Simulation summary

Crystal	Space group	Method	Result
tetragonal lithium gallium iodide LiGaI4	I-4, tetragonal	DFT-r2SCAN	mean electronic relative permittivity 3.472; long-wavelength refractive index (mean over directions) 1.863; birefringence (extraordinary less ordinary index) 0.042
TiAuZn2	P4/mmm	DFT-PBEsol	lowest optical phonon at the zone centre (negative if imaginary) 95.74 cm⁻¹; resistivity from phonons at 300 K (in the basal plane) 20.90 μΩ cm; resistivity from phonons at 300 K (along c) 43.96 μΩ cm; electron-phonon coupling constant λ 0.555; electrons' mean free path at 300 K 3.665 nm